Task: estimate the optB88-vdW//r²SCAN+rVV10 result for the reaction Mo(PhEt)2 → Mo(PhEt)* + PhEt (Mo(PhEt)2 = bis(ethylbenzene)molybdenum) on clean amorphous HfO2 (1.19 nm² cell) (remark: r2SCAN+rVV10 missed its lab check on barriers; a higher saddle may lie on the way; a lower path may exist; an unconfirmed saddle; one patch of a glass that a learned potential made).
Answer: transition-state energy relative to the separated reactants 0.06 eV

Q: What does rev-vdW-DF2//r²SCAN+rVV10 give for the reaction HfCl4 → HfCl3* + Cl* at a full inhibitor layer of aniline (bound by aniline + OH* → C6H6N* + H2O; 3.3 per nm²), less one molecule per cell, on hydroxyl-covered hexagonal La2O3(0001) (OH coverage 10.0 nm⁻²) (1.20 nm² cell) (remark: not checked against measurements; from a constrained structure, not a true saddle; the inhibitors move aside, over an unknown barrier; the slab has a lower form; the surface has many forms, and lower ones may exist)?
A: The transition-state energy relative to the separated reactants is -1.00 eV, the activation barrier from the adsorbed state is 0.47 eV and the inhibitor-induced shift in transition-state energy (inhibited minus uninhibited surface, each at its best site) is 1.73 eV.

Task: estimate the r²SCAN+rVV10 result for the reaction Ru(tmm)(CO)3 → C7H5O3Ru* + H* (by C-H scission; Ru(tmm)(CO)3 = tricarbonyl(trimethylenemethane)ruthenium) at a full inhibitor layer of (dimethylamino)trimethylsilane (bound by SiMe3(NMe2) → SiC5H14N* + ½ H2; 1.9 per nm²), less one molecule per cell, on bare Ir(111) (1.59 nm² cell) (remark: not checked against measurements; other bonds change too).
Answer: transition-state energy relative to the separated reactants -3.84 eV, inhibitor-induced shift in transition-state energy (inhibited minus uninhibited surface, each at its best site) -0.86 eV and reaction energy from the separated reactants to the adsorbed products -4.26 eV

Task: estimate the rev-vdW-DF2//r²SCAN+rVV10 result for the reaction Ru(tmm)(CO)3 → Ru(tmm)(CO)2* + CO* (Ru(tmm)(CO)3 = tricarbonyl(trimethylenemethane)ruthenium) at a full inhibitor layer of CF3C2H4SH (bound by CF3C2H4SH → C3H4SF3* + ½ H2; 5.6 per nm²) on pristine TiN(100) (1.78 nm² cell) (remark: not checked against measurements; from a constrained structure, not a true saddle).
Answer: transition-state energy relative to the separated reactants 8.61 eV, activation barrier from the adsorbed state 8.83 eV and inhibitor-induced shift in transition-state energy (inhibited minus uninhibited surface, each at its best site) 8.91 eV

Q: What does r²SCAN+rVV10 give for the reaction [C4H9S]* + MoCl5 → Cl* + [C4H9S]MoCl4 at a full inhibitor layer of butanethiol (bound by BuSH → C4H9S* + ½ H2; 5.4 per nm²) on bare Pt(111) (1.67 nm² cell) (remark: not checked against measurements; a lower path may exist; the top may be a constrained point on the way into the layer)?
A: The transition-state energy relative to the separated reactants is 0.52 eV.

Task: estimate the r²SCAN+rVV10 result for the reaction Y(MeCp)3 → C18H20Y* + H* (by C-H scission; Y(MeCp)3 = tris(methylcyclopentadienyl)yttrium) at a full inhibitor layer of (dimethylamino)trimethylsilane (bound by SiMe3(NMe2) → SiC5H14N* + ½ H2; 2.0 per nm²) on bare W(110) surface (1.48 nm² cell) (remark: not checked against measurements; the inhibitors move aside, over an unknown barrier).
Answer: transition-state energy relative to the separated reactants 0.49 eV, activation barrier from the adsorbed state 1.27 eV, inhibitor-induced shift in transition-state energy (inhibited minus uninhibited surface, each at its best site) 4.27 eV and reaction energy from the separated reactants to the adsorbed products -0.37 eV

Q: What does r²SCAN+rVV10 give for the reaction TiBr4 → TiBr3* + Br* at a full inhibitor layer of aniline (bound by aniline → C6H6N* + ½ H2; 1.9 per nm²) on bare Ru(0001) surface (1.57 nm² cell) (remark: not checked against measurements; from a constrained structure, not a true saddle)?
A: The transition-state energy relative to the separated reactants is -3.95 eV and the inhibitor-induced shift in transition-state energy (inhibited minus uninhibited surface, each at its best site) is 0.39 eV.

Q: What does r²SCAN+rVV10 give for the reaction MoOCl(μ-O)* + H2 → MoHO(μ-O)* + HCl on Si(100)-(2×1), with one H on each dimer atom, carrying the product of Si-H* + MoO2Cl2 → Si-MoO2Cl* + HCl (with one of its O inserted into a bond of the surface) (1.18 nm² cell) (remark: not checked against measurements; a barrierless path may exist; a lower path may exist; a spin crossing wasn't calculated; a structure isn't fully relaxed; the precursor's own reaction is doubtful)?
A: The transition-state energy relative to the separated reactants is 1.17 eV.

Task: estimate the optB88-vdW//r²SCAN+rVV10 result for the reaction Ru(tmm)(CO)3 → Ru(tmm)(CO)2* + CO (Ru(tmm)(CO)3 = tricarbonyl(trimethylenemethane)ruthenium) at a full inhibitor layer of pyridine (bound by pyridine → C5H4N* + H*; 2.0 per nm²), less one molecule per cell, on amorphous MoO3 with 4.1 OH per nm² (a model of molybdenum's native oxide) (1.46 nm² cell) (remark: not checked against measurements; from a constrained structure, not a true saddle; one patch of a glass that a learned potential made).
Answer: transition-state energy relative to the separated reactants 0.80 eV, activation barrier from the adsorbed state 1.72 eV and inhibitor-induced shift in transition-state energy (inhibited minus uninhibited surface, each at its best site) 0.31 eV

Task: estimate the optB88-vdW//r²SCAN+rVV10 result for the reaction O-[C3H9Si]* + Hf(NMe2)4 → O-Hf(NMe2)3* + [C3H9Si]NMe2 (Hf(NMe2)4 = tetrakis(dimethylamido)hafnium) at a full inhibitor layer of (dimethylamino)trimethylsilane (bound by SiMe3(NMe2) + H* → SiC3H9* + C2H7N; 2.3 per nm²), less one molecule per cell, on rutile SnO2(110) with 4.7 nm⁻² terminal OH and 4.7 nm⁻² bridging OH (1.29 nm² cell) (remark: not checked against measurements; from a constrained structure, not a true saddle; other bonds change too; sensitive to the slab's thickness).
Answer: transition-state energy relative to the separated reactants 1.63 eV and activation barrier from the adsorbed state 3.06 eV

Task: estimate the optB88-vdW//r²SCAN+rVV10 result for the reaction [C4H9S]* + MoO2Cl2 → Cl* + [C4H9S]MoO2Cl at a full inhibitor layer of butanethiol (bound by BuSH → C4H9S* + ½ H2; 6.5 per nm²) on bare NiAl(110) (0.92 nm² cell) (remark: not checked against measurements; a lower path may exist; an inhibitor lifts off the surface, over an unknown barrier; from a constrained structure, not a true saddle; includes a rearrangement of the surface; the top may be a constrained point on the way into the layer).
Answer: transition-state energy relative to the separated reactants 0.72 eV

Q: What does optB88-vdW//r²SCAN+rVV10 give for the reaction O-[C3H9Si]* + HfCl4 → O-HfCl3* + [C3H9Si]Cl at a full inhibitor layer of (dimethylamino)trimethylsilane (bound by SiMe3(NMe2) + H* → SiC3H9* + C2H7N; 2.8 per nm²), less one molecule per cell, on native oxide of Co metal (wurtzite CoO(0001) model, 5.7 bridging OH groups per nm²) (1.40 nm² cell) (remark: not checked against measurements; a higher saddle may lie on the way; from a constrained structure, not a true saddle; this method nearly closes the oxide's gap)?
A: The transition-state energy relative to the separated reactants is -1.01 eV and the activation barrier from the adsorbed state is 2.23 eV.

Q: What does r²SCAN+rVV10 give for the reaction Hf(NMe2)4 → C8H23HfN4* + H* (by C-H scission; Hf(NMe2)4 = tetrakis(dimethylamido)hafnium) at a full inhibitor layer of aniline (bound by aniline → C6H6N* + ½ H2; 3.0 per nm²), less one molecule per cell, on bare Rh(111) surface (0.99 nm² cell) (remark: not checked against measurements; r2SCAN+rVV10's magnetism here may be an artefact)?
A: The transition-state energy relative to the separated reactants is -1.14 eV, the activation barrier from the adsorbed state is 0.30 eV, the inhibitor-induced shift in transition-state energy (inhibited minus uninhibited surface, each at its best site) is 2.49 eV and the reaction energy from the separated reactants to the adsorbed products is -1.77 eV.

Q: What does r²SCAN+rVV10 give for the reaction [C6H5N]H* + HfCl4 → [C6H5N]HfCl3* + HCl at a full inhibitor layer of aniline (bound by aniline → C6H6N* + ½ H2; 2.4 per nm²) on bare Ta(110) (1.23 nm² cell) (remark: not checked against measurements)?
A: The transition-state energy relative to the separated reactants is 0.27 eV, the activation barrier from the adsorbed state is 1.28 eV and the ΔE, separated reactants → separated products is -0.34 eV.

Q: What does r²SCAN+rVV10 give for the reaction O-[C5H10F3Si]* + Ru(EtCp)2 → O-Ru(EtCp)* + [C5H10F3Si]EtCp (Ru(EtCp)2 = bis(ethylcyclopentadienyl)ruthenium) at a full inhibitor layer of (dimethylamino)dimethyl(3,3,3-trifluoropropyl)silane (bound by SiMe2(C2H4CF3)(NMe2) + H* → SiC5H10F3* + C2H7N; 2.1 per nm²), less one molecule per cell, on amorphous SiO2 with 4.1 OH per nm² (1.45 nm² cell) (remark: not checked against measurements; a higher saddle may lie on the way; an unconfirmed saddle; one patch of a glass that a learned potential made; the slab has a lower form)?
A: The transition-state energy relative to the separated reactants is 2.67 eV and the activation barrier from the adsorbed state is 3.83 eV.

Task: estimate the optB88-vdW//r²SCAN+rVV10 result for the reaction HfI4 → HfI3* + I* at a full inhibitor layer of butylphosphonic acid (bound by BuPO3H2 → PC4H10O3* + ½ H2; 5.4 per nm²) on bare Cu(111) (1.48 nm² cell) (remark: not checked against measurements; a higher saddle may lie on the way; a surface atom is drawn up, over an unknown barrier; an inhibitor lifts off the surface, over an unknown barrier; an unconfirmed saddle; includes a rearrangement of the surface; the inhibitors move aside, over an unknown barrier).
Answer: transition-state energy relative to the separated reactants -0.37 eV, activation barrier from the adsorbed state 0.14 eV and inhibitor-induced shift in transition-state energy (inhibited minus uninhibited surface, each at its best site) 1.59 eV

Q: What does rev-vdW-DF2//r²SCAN+rVV10 give for the reaction CoCp(CO)2 → Co(CO)2* + C5H5* (CoCp(CO)2 = dicarbonyl(cyclopentadienyl)cobalt) at a full inhibitor layer of (dimethylamino)trimethylsilane (bound by SiMe3(NMe2) → SiC5H14N* + ½ H2; 2.0 per nm²), less one molecule per cell, on bare Co(0001) surface (1.47 nm² cell) (remark: not checked against measurements; from a constrained structure, not a true saddle; other bonds change too)?
A: The transition-state energy relative to the separated reactants is -1.56 eV, the activation barrier from the adsorbed state is 1.15 eV and the inhibitor-induced shift in transition-state energy (inhibited minus uninhibited surface, each at its best site) is 0.68 eV.

Task: estimate the optB88-vdW//r²SCAN+rVV10 result for the reaction N-H* + Mn(EtCp)2 → N-Mn(EtCp)* + EtCpH (Mn(EtCp)2 = bis(ethylcyclopentadienyl)manganese) on a-Si3N4 slab terminated by NH2 (4.3 nm⁻²) and NH (4.3 nm⁻²) (1.16 nm² cell) (remark: r2SCAN+rVV10 missed its lab check on barriers; its edge-sharing tetrahedra may be unusually reactive; one patch of a glass that a learned potential made; the gas's spin state is unsure; the slab has a lower form).
Answer: transition-state energy relative to the separated reactants -0.66 eV

Task: estimate the rev-vdW-DF2//r²SCAN+rVV10 result for the reaction AlCl3 → AlCl2* + Cl* at a full inhibitor layer of butanethiol (bound by BuSH → C4H9S* + ½ H2; 5.9 per nm²) on bare Mo(110) (1.54 nm² cell) (remark: not checked against measurements; from a constrained structure, not a true saddle; the inhibitors move aside, over an unknown barrier; the top may be a constrained point on the way into the layer).
Answer: transition-state energy relative to the separated reactants 2.29 eV and inhibitor-induced shift in transition-state energy (inhibited minus uninhibited surface, each at its best site) 4.72 eV

Q: What does optB88-vdW//r²SCAN+rVV10 give for the reaction O-[C3H9Si]* + ZnEt2 → O-ZnEt* + [C3H9Si]Et (ZnEt2 = diethylzinc) at a full inhibitor layer of (dimethylamino)trimethylsilane (bound by SiMe3(NMe2) + H* → SiC3H9* + C2H7N; 2.7 per nm²) on a-Al2O3 slab with 7.2 surface OH per nm² (1.11 nm² cell) (remark: not checked against measurements; one patch of a glass that a learned potential made; the slab has a lower form)?
A: The transition-state energy relative to the separated reactants is 1.27 eV, the activation barrier from the adsorbed state is 2.15 eV, the reaction energy from the separated reactants to the adsorbed products is -0.38 eV and the ΔE, separated reactants → separated products is 0.45 eV.

Task: estimate the optB88-vdW//r²SCAN+rVV10 result for the reaction Hf(NMe2)4 → Hf(NMe2)3* + NMe2* (Hf(NMe2)4 = tetrakis(dimethylamido)hafnium) at a full inhibitor layer of aniline (bound by aniline + OH* → C6H6N* + H2O; 4.9 per nm²), less one molecule per cell, on hydroxylated (0001) surface of wurtzite ZnO with 5.6 bridging OH groups per nm² (1.44 nm² cell) (remark: not checked against measurements; from a constrained structure, not a true saddle; the polar slab has an unscreened field).
Answer: transition-state energy relative to the separated reactants 3.17 eV, activation barrier from the adsorbed state 4.09 eV and inhibitor-induced shift in transition-state energy (inhibited minus uninhibited surface, each at its best site) 6.06 eV

Task: estimate the rev-vdW-DF2//r²SCAN+rVV10 result for the reaction Ru(acac)3 → C15H20O6Ru* + H* (by C-H scission; Ru(acac)3 = tris(acetylacetonato)ruthenium) on clean C54-TiSi2(001) surface (1.57 nm² cell) (remark: r2SCAN+rVV10 missed its lab check on barriers; crowded by its periodic images; other bonds change too; the slab has a lower form).
Answer: transition-state energy relative to the separated reactants -5.37 eV

Task: estimate the ωB97M-V//r²SCAN+rVV10 result for the reaction MoO2Br* + H2 → MoHOBr(OH)* on AlN(0001) surface (3/4 ML NH2 + 1/4 ML NH3 atop Al) bearing N-MoO2Br* formed from N-H* and MoO2Br2 with release of HBr (1.00 nm² cell) (remark: not checked against measurements; the polar slab has an unscreened field; the precursor's own reaction is doubtful; the reference surface relaxed to a lower form).
Answer: transition-state energy relative to the separated reactants 1.54 eV and reaction energy from the separated reactants to the adsorbed products 0.52 eV

Q: What does optB88-vdW//r²SCAN+rVV10 give for the reaction Zr(NMe2)4 → Zr(NMe2)3* + NMe2* (Zr(NMe2)4 = tetrakis(dimethylamido)zirconium) at a full inhibitor layer of butanethiol (bound by BuSH + OH* → C4H9S* + H2O; 3.0 per nm²), less one molecule per cell, on hydroxylated m-ZrO2(-111) with 4.5 bridging OH/nm² (1.33 nm² cell) (remark: not checked against measurements; a lower path may exist; the top may be a constrained point on the way into the layer; the top of the way in, as none of the reaction's own was located)?
A: The transition-state energy relative to the separated reactants is -0.99 eV and the inhibitor-induced shift in transition-state energy (inhibited minus uninhibited surface, each at its best site) is 0.44 eV.